amorphous InGaZnO4, Ga atom (with a share of the trapped electrons; neighbours O at 1.89, 1.90 and 1.91 Å; nearest metal Zn at 2.46 Å; 2.65 Å from the defect) at interstitial H (charge -1; as a hydroxyl; nearest metals In at 2.6 Å, Zn at 2.6 Å, Ga at 2.7 Å, In at 2.7 Å and In at 2.7 Å)
functional: HSE06 ΔSCF on r2SCAN geometries
remark: not checked against measurements; a learned potential made the glass; metals trap two of the electrons, and in HSE06 such forms are almost never as stable as charge +1; without the cell's charged background, about 0.2 eV higher per unit of positive charge
Ga 2p BE shift vs. mean Ga BE of the defect-free film: -0.44 eV